Calculated properties

crystal; space group; theory; result
CuS4Sc2Tl; Cmcm; r²SCAN; "electron density-of-states effective mass 0.97 m0; N_c at 300 K 2.4e+19 cm⁻³; gap to the next-higher conduction band 0.00 eV; hole mass 0.68 m0; m_h* (DOS) 0.79 m0; valence-band effective DOS at 300 K 1.8e+19 cm⁻³"
ZrCoP; Pnma; r²SCAN; "intensity reflection coefficient at 450 nm 48 %; intensity reflection coefficient at 550 nm 50 %; intensity reflection coefficient at 633 nm 53 %; intensity reflection coefficient at 650 nm 54 %"